Simulation summary

With HSE03, we obtain for trigonal ScGe2SbTe5 in No. 156 a calculated E_gap of 0.55 eV.

Calculations on RbCdF3 in Pm-3m (-2.25% biaxial strain in the (110) plane, other dimensions held) with HSE06@PBE yield a calculated minimum direct energy gap of 6.838 eV.

With r²SCAN, we obtain for cubic ordered PdIn1.25Ga0.75 in No. 215 (remark: doubtful) a DOS within ~0.4 eV of EF of 0.320 states/eV per atom.

With PBE, we obtain for orthorhombic WVSi4 in No. 65 an average volume per atom of 13.3 Å³/atom.